Computed values

According to r2SCAN with HSE06 band edges, interstitial C in ferroelectric LiTaO3 (R3c) (remark: a lower state may be missing; such peaks were too low in GaN) has a photoluminescence peak energy for radiative recombination of a valence-band hole with the defect in charge state +2 of 1.22 eV.
At the rev-vdW-DF2 level, the band of the antisymmetric C-F stretch of CF bonded to C and two F (mixed with the skeletal bend at C bonded to C and three F; the lower in wavenumber of 2 such; one mode per cell) at the reacting site after the step OH* + CF3COOH → O2CCF3* + H2O on hydroxylated (-111) surface of monoclinic HfO2 with 2.3 terminal OH/nm² and 2.3 bridging OH/nm² (1.3 nm² supercell) (remark: such values missed their lab check in r2SCAN+rVV10; the product may have lower forms) shows an ω_harm of 1078 cm-1.
At the ωB97M-V//ωB97X-D3(BJ) level, bond scission in a free RuF(CO) molecule to form RuF and CO (remark: not checked against measurements; unsure, as CCSD(T) disagrees) shows a dissociation energy at 0 K of 1.67 eV.
According to HSE06 on r2SCAN geometries, an In atom (bonded to 4 O; to 5 O without the defect; 3.74 Å from the defect) at an O vacancy (charge +2; the missing O was bonded to 2 In, 1 Ga and 1 Zn; nearest metals Zn at 2.0 Å, In at 2.3 Å, In at 2.4 Å, Ga at 2.5 Å and Ga at 2.7 Å) in In-Ga-Zn oxide (amorphous, 4:2:3 metal atomic ratio) (remark: such values missed their lab check, which had only other elements; a learned potential made the glass) has a QCC C_Q for In-115 of 185 MHz.
According to ωB97M-V/SMD//B3LYP-D4 with no outer waters, the aqueous conversion of [Pd(C2H7NO)(H2O)2]²⁺ (square planar, singlet, ligand bound by 1 alcohol OH and 1 amine N, protonated at coordinated alcohol O) to [Pd(C2H7NO)(H2O)3]²⁺ (square planar, singlet, ligand bound by 1 amine N, protonated at alcohol O) (balanced by liquid water; ligand, in any protonation state: ethanolamine) (remark: not checked against measurements) has a standard free energy change ΔG° at 25 °C of 11.4 kJ/mol.
At the hybrid DFT (HSE06) level, the Va_O-Va_Ti associate in antiferrodistortive STO (charge -1, spin 1/2, on the O site with 4 Sr and 2 Ti at a mean 2.49 Å, about C1 symmetry, nucleus: O with 2 Ti at 1.88 to 2.08 Å and 2 Sr at 2.74 to 2.75 Å, 2.32 Å from the atom with the most spin) (remark: this charge is never the stable one; some of the distortion may be the host's own) shows a ¹⁷O A-tensor eigenvalue of smallest magnitude of -5.65 MHz, an intermediate-magnitude principal value of the ¹⁷O hyperfine tensor of -6.82 MHz, a ¹⁷O principal hyperfine coupling constant (largest in magnitude) of -125 MHz and a core correction A1c to the ¹⁷O Fermi-contact hyperfine coupling of 34.5 MHz.
According to ωB97M-V//ωB97X-D3(BJ), gaseous IrCl3Br (name: bromotrichloroiridium) (remark: a ground state's spin is unsure) has a multiplicity of the most stable spin state of 4.
At the LAK on r2SCAN geometries level, an O atom (bonded to 2 In and 1 Ga at 1.85 to 2.17 Å) in amorphous InGaZnO4 of low density (4.75 g/cm³) (defect-free, quenched sample 5) (remark: such values missed their lab check; a learned potential made the glass) shows a ¹⁷O QCC (C_Q) of -3.69 MHz.
At the RPBE//rev-vdW-DF2 level, the surface reaction CCF2_ads → CCF_ads + F_ads on single-crystal Ir(111) shows a transition-state energy relative to the adsorbed reactant of 1.00 eV.
According to DFT (r2SCAN), the point defect Ba_Zr in baddeleyite (zirconium dioxide) (charge state -2) (remark: such values missed their lab check, which had only other elements; HSE06 may give another structure) has a ΔEB(Zr 3d) w.r.t. perfect bulk (initial-state approx., 1 atom, 3.4 Å from defect center) of -0.51 eV, an initial-state Zr 3d BE shift vs. pristine bulk (one atom at 3.5 Å from the defect center, lower-valued of 2 distinct environments there) of -0.43 eV, a Zr 3d BE(defective) − BE(pristine), initial state only, single atom, higher-valued of 2 kinds of site at 3.5 Å from the defect centre of -0.30 eV, an initial-state Zr 3d BE shift vs. pristine bulk (one atom at 3.6 Å from the defect center, lower-valued of 2 distinct environments there) of -0.37 eV, a Zr 3d BE(defective) − BE(pristine), initial state only, single atom, higher-valued of 2 kinds of site at 3.6 Å from the defect centre of -0.29 eV and a ΔEB(Zr 3d) w.r.t. perfect bulk (initial-state approx., 1 atom, 4.0 Å from defect center) of -0.54 eV.
At the ωB97M-V//ωB97X-D3(BJ) level, the reaction MoCl2(CO)2⁺(g) → MoCl(CO)2(g) + Cl⁺(g) (remark: not checked against measurements; a ground state's spin is unsure) shows an E_diss at 0 K of 8.68 eV.
According to HSE06 on r2SCAN geometries, an In atom (neighbours O at 2.04, 2.07, 2.10 and 2.31 Å; H at 1.89 Å; nearest metal In at 3.19 Å; 1.89 Å from the defect) at an O vacancy holding two H (charge 0; as two H on metals; the missing O was bonded to 2 In, 1 Ga and 1 Zn; nearest metals Ga at 2.2 Å, Zn at 2.2 Å, In at 2.2 Å, In at 2.3 Å and In at 3.6 Å) in In-Ga-Zn oxide (amorphous, 10:1:1 metal atomic ratio) (remark: such values missed their lab check, which had only other elements; a learned potential made the glass) has a QCC C_Q for In-115 of 219 MHz and an electric field gradient asymmetry parameter of 0.62.
According to HSE06 on r2SCAN geometries, an O atom (bonded to 3 In and 1 Ga at 1.93 to 2.35 Å) in In-Ga-Zn oxide (amorphous, 5:1:6 metal atomic ratio) (quenched, defect-free, sample ID 4) (remark: such values missed their lab check; a learned potential made the glass) has a ¹⁷O QCC (C_Q) of -2.23 MHz.
At the PBE0-D3(BJ)//ωB97X-D3(BJ) level, the reactant complex of the gas-phase reaction HN(CH3)2 + Si(OH)3(Si(OH)3) → SiH(OH)3 + Si(OH)3(N(CH3)2) (singlet; second reactant: a molecular model of an oxygen vacancy, which is an Si-Si bond; surface modeled: silica) (remark: not checked against measurements) shows a ΔH(298 K) relative to separated reactants of -52.7 kJ/mol.
According to ωB97M-V//ωB97X-D3(BJ), the gas-phase dissociation TeEt2⁺ → TeEt + C2H5⁺ (remark: not checked against measurements) has an E_diss at 0 K of 2.50 eV.
At the CCSD(T)//ωB97X-D3(BJ) level, the gas-phase dissociative ionization e⁻ + ScBr2(NH2) → ScBr2 + NH2⁺ + 2 e⁻ (remark: not checked against measurements) shows a thermodynamic threshold (T = 0 K) of 15.76 eV.
According to r2SCAN+rVV10, adsorption system of Si2Cl6 on hydroxylated Y2O3(111) (bixbyite), 3.1 bridging OH nm^-2 (molecular adsorbate, areal density 0.52 nm⁻²) (remark: partly dissociated, with a bond stretched by over 18%; at best metastable, as a reacted form is lower in r2SCAN+rVV10) has a shortest bond from adsorbate Cl to surface Y of 2.88 Å, a shortest bond from adsorbate Si to surface O of 1.62 Å, a closest H···Cl hydrogen-bonding contact, surface O-H as donor of 2.26 Å, a largest Δr(Si–Cl) upon adsorption of 0.399 Å and a largest change in Si-Si bond length on adsorption of 0.050 Å.
At the harmonic transition-state theory on optB88-vdW//rev-vdW-DF2 level, the reaction RuCp2* → Ru(Cp)* + (Cp)* on Ru(0001) precovered with 1.9 (Cp) per nm² (1.59 nm² surface supercell) (remark: the same calculation in rev-vdW-DF2 missed its lab check on clean surfaces' barriers; DFT didn't follow the whole path; may be too fast, as any rise to the separated fragments isn't counted) shows a lg(k_fwd/s⁻¹) at 200 °C of -2.4, a lg(k_fwd/s⁻¹) at 300 °C of 0.2, a lg(k_fwd/s⁻¹) at 400 °C of 2.0 and a log10(reaction probability per collision from the gas) at 300 °C, site blocking by the layer ignored of -9.5.
According to r2SCAN with semicore states, an O atom (bonded to 1 In and 2 Zn at 1.87 to 2.07 Å) in amorphous In-Zn mixed oxide with a molar In-to-Zn ratio of 5:1 (quenched, defect-free, sample ID 2) (remark: such values missed their lab check; a learned potential made the glass) has a ¹⁷O QCC (C_Q) of 5.03 MHz.
According to r2SCAN-D4//ωB97X-D3(BJ), gaseous Sc(NH2)2⁻ (singlet, anion of: diamidoscandium) has a singlet–triplet splitting ΔEST (triplet minus singlet, no ZPE) of 0.26 eV.
According to scalar-relativistic r2SCAN, the Li + Bi system (two neutral atoms in free space) (lowest state found, positive when the dipole vector (− to +) points toward Bi) has a dipole moment function μ(R) at R = 0.125 Å of 0.05 D, a dipole moment function μ(R) at R = 0.15 Å of 0.04 D, a dipole moment function μ(R) at R = 0.2 Å of -0.03 D, a dipole moment function μ(R) at R = 0.25 Å of -0.17 D, a dipole moment function μ(R) at R = 0.3 Å of -0.30 D and a dipole moment function μ(R) at R = 0.35 Å of -0.31 D.
At the r2SCAN with semicore states level, an O atom (bonded to 1 In and 2 Ga at 1.86 to 2.14 Å) in amorphous In-Ga oxide (In:Ga = 1:1) (defect-free, quenched sample 1) (remark: such values missed their lab check; a learned potential made the glass) shows a ¹⁷O QCC (C_Q) of 4.46 MHz.
According to harmonic transition-state theory on rev-vdW-DF2, the reaction Mo(CH2CHCH2)Cp(CO)2* → Mo(cyclo[CCHCHCHCH])(CH2CHCH2)(CO)2* + H* on Mo(110) precovered with 2.9 CH2CHCH2 per nm² (1.75 nm² cell) (remark: this method missed its lab check on clean surfaces' barriers; the layer rearranges into a higher form than its reference, and a lower one may exist; an adsorbed state may be short-lived; the search may have missed a lower arrangement of the layer; may be too fast, as any rise to the separated fragments isn't counted) has a lg(k_fwd/s⁻¹) at 200 °C of 2.6, a lg(k_fwd/s⁻¹) at 300 °C of 4.3 and a lg(k_fwd/s⁻¹) at 400 °C of 5.4.
At the ωB97M-V/SMD//B3LYP-D4 level, the aqueous cleavage of the Si-N bond of Si(SiH3)(NH2)2-NHSiH3 (a cluster model of silicon-rich nitride) by HF2⁻ (microsolvated by 3 extra waters, 1 mol/L etchant, associative route) (remark: this method missed its lab check) shows a Gibbs energy of the third reaction intermediate (adduct) minus the summed Gibbs energies of the individual reactants at 25 °C of 23.2 kJ/mol, a ΔG_TS4 relative to the sum of the isolated reactants (H transfer, T = 25 °C) of 32.0 kJ/mol, a Gibbs free energy change from the separated reactants to the fourth intermediate (an adduct) at 25 °C of 29.6 kJ/mol, a ΔG of TS5 (Si–N cleavage) vs. separated reactants at 25 °C of 33.8 kJ/mol and a Gibbs energy ΔG of the post-reactive complex relative to the reactants at infinite separation (25 °C) of -42.3 kJ/mol.
According to LAK on r2SCAN geometries, an In atom (neighbours O at 2.06, 2.17, 2.22, 2.24 and 2.40 Å; H at 1.80 Å; nearest metal Ga at 3.20 Å; 1.8 Å from the defect) at an O vacancy holding one H (charge +1; as H on metal; the missing O was bonded to 2 In and 2 Ga; nearest metals In at 2.0 Å, Ga at 2.3 Å, In at 2.3 Å, Ga at 2.4 Å and In at 2.9 Å) in In-Ga-Zn oxide (amorphous, 3:2:1 metal atomic ratio) (remark: such values missed their lab check, which had only other elements; a learned potential made the glass) has a QCC C_Q for In-115 of -340 MHz and an electric field gradient asymmetry parameter of 0.87.
At the ωB97M-V//ωB97X-D3(BJ) level, gaseous EtCp (name: ethylcyclopentadienyl radical) (remark: not checked against measurements; spin-contaminated) shows a vertical ionisation energy (VIE) of 7.88 eV.
At the scalar-relativistic MP2 level, an isolated pair of neutral Au and Bi atoms (lowest electronic state found, classical scattering by the repulsive part of the potential, by centre-of-mass energy) (remark: not checked against measurements) shows a MTCS at 100 eV of 6.22 Å² and a MTCS at 300 eV of 4.20 Å².
At the HISS level, interstitial H near the Si3N4/Si(001) interface (0.3 Å into the Si from interface 2, bonded to 1 N at charge +1, bonded to 1 Si at charge -1, Fermi level at the VBM of Si, against H2 molecules) (remark: one site in one model; the H stays a proton, with its electrons on the stack's own atoms; not checked against measurements) shows a defect formation energy in charge state 0 of 0.37 eV.
At the LAK on r2SCAN geometries level, an O atom (bonded to 1 In and 3 Zn; 3.17 Å from the defect) at interstitial H (charge -1; as a hydroxyl; nearest metals In at 2.3 Å, Zn at 2.4 Å, Zn at 2.6 Å, In at 2.7 Å and Zn at 2.7 Å) in amorphous In-Zn oxide (In:Zn = 1:3) (remark: such values missed their lab check; a learned potential made the glass; it may ionize in a larger cell; metals trap two of the electrons, and in HSE06 such forms are almost never as stable as charge +1) shows a ¹⁷O QCC (C_Q) of 1.40 MHz.
According to DFT (r2SCAN), a free-standing [110] NW (diameter 0.82 nm) of molybdenum disilicide (I4/mmm, tetragonal) (18-atom Mo6Si12 repeat unit) (remark: not checked against measurements; magnetic here, unlike the bulk, perhaps spuriously) has an energy per atom relative to the bulk crystal at 0 K of 0.865 eV/atom and an excess energy per unit nominal surface area at 0 K of 2.13 J/m^2.
At the ωB97M-V//ωB97X-D3(BJ) level, the gas-phase dissociation InH(OMe)⁺ → In(OMe)⁺ + H (remark: not checked against measurements) shows an E_diss at 0 K of 2.17 eV.
At the DD-r2SCAN level, the point defect Cl_N in 2H-aluminum nitride (minimum-energy configuration at every charge state) (remark: not checked against measurements) shows a lowest eigenvalue of the elastic dipole tensor in charge state 0 (positive for lattice expansion) of 12.4 eV, a second-largest principal component of the elastic dipole tensor for charge state 0 (positive if the defect expands the lattice) of 12.4 eV and a largest principal value of the elastic dipole tensor in charge state 0 (positive for lattice expansion) of 25.4 eV.